CuLaO2 (P63/mmc, no. 194); HSE06+BSE (remark: doubtful); electron–hole binding energy of the lowest direct excitonic state 0.812 eV; E_opt (first bright exciton) 3.365 eV; 589 nm refractive index with excitonic contributions included 2.300